Simulation summary

## tetragonal AlLi₂Ca₃ (P4/mmm)
hybrid DFT (HSE06) results
remark: doubtful: it includes the strain energy of another functional's geometry
formation energy: -0.07 eV/atom

## orthorhombic ordered Ba₀.₅Sr₀.₅SnS₃ (Amm2)
PBEsol+D3(BJ) results
atomic volume: 22.2 Å3/atom

## tetragonal AgK₂OBr (P4/mmm), on the lattice of K2NaOBr
DFT-PBEsol results
remark: without LO-TO splitting
highest optical phonon frequency at Γ: 296 cm-1

## tetragonal B₂AsN (P4̄m2), +1% biaxial strain in the (001) plane
hybrid DFT (HSE06) results
lattice parameter a: 3.001 angstrom
unit cell dimension c: 4.247 angstrom
mass density: 4.800 g/cc
average nearest-neighbor distance: 1.783 angstrom
minimum distance from B to its nearest neighbors: 1.718 angstrom
maximum first-shell bond length around boron: 1.718 angstrom

## tetragonal MgC₂ (P4₂/mnm), +1% biaxial strain in the (001) plane, other dimensions held
WC results
theoretical Eg^dir: 3.052 eV

## cubic AgZnSrBa (F4̄3m)
DFT-PBEsol results
bulk modulus K: 28 GPa

## tetragonal CuTa (P4/nmm)
hybrid DFT (HSE06) results
lowest zone-center optical phonon frequency (negative if imaginary): 106.0 cm-1

## cubic Nb₂HfO₇ (Pa3̄), at 6 GPa
DFT (r2SCAN) results
lattice parameter a: 8.539 angstrom
mass density: 5.081 g/cc
average nearest-neighbor distance: 1.847 angstrom
minimum distance from Hf to its nearest neighbors: 2.034 angstrom
maximum first-shell bond length around hafnium: 2.034 angstrom
volumetric strain: -19.91 %